Calculated properties

Task: estimate the B3LYP-D4/C-PCM result for the first transition state in the aqueous cleavage of the Si-O bond of Si(OH)2-O in the ring Si(OH)2O(SiH2O)4 (a cluster model of SiO2) by HF with HCl (3 further explicit waters, etchant at 1 mol/L, its parts already together, associative path; at this point: Si-F forms and H transfer).
Answer: Si-O bond distance (bond to the leaving group) 1.690 Å, imaginary-mode frequency νi (magnitude) 174 1/cm, interatomic distance r(Si-F) for the developing bond 2.116 Å and bond angle between the attacking and departing groups 177 °

Task: estimate the B3LYP-D4/C-PCM result for the second transition state in the aqueous cleavage of the Si-O bond of Si(OH)3-OH by OH⁻ (4 further explicit waters, etchant at 1 mol/L, associative path; at this point: Si-O breaks).
Answer: Si-O bond distance (bond to the leaving group) 2.367 Å and imaginary-mode frequency νi (magnitude) 182 1/cm

Task: estimate the B3LYP-D4/C-PCM result for transition state 3 in the aqueous-phase Si–O scission of the SiO₂ model cluster Si(OH)F₂-OSiH₃ by HF (1 further explicit water, etchant at 1 mol/L, associative path; at this point: 2 H transfers).
Answer: Si-O bond distance (bond to the leaving group) 1.730 Å and imaginary-mode frequency νi (magnitude) 122 1/cm